Ti at the Σ = 9 (114)[1-10] symmetric tilt grain boundary in fcc Rh, 0.82 solute atoms per nm² by PBEsol (remark: the same calculation in r2SCAN missed its lab check) -> minimum segregation energy over all sites, relative to the most stable bulk Rh site (negative if bound) -0.33 eV